{"formula": "MgInBr3", "sg": "Pnma", "case": "Te substituting for Br (1-fold site), 8.33% Te", "xc": "r²SCAN", "remark": "doubtful: the moment doesn't fit the electron count, so bands are partly filled on this k-mesh", "net spin moment of the cell [μB]": 0.600, "largest spin moment on one atom [μB]": 0.221}
{"formula": "ZrSn2S6", "sg": "P-31m", "case": "As_{S}, 1 in every 18 substituted", "xc": "rVV10", "remark": "doubtful", "net spin moment of the cell [μB]": 0.333, "largest spin moment on one atom [μB]": 0.121}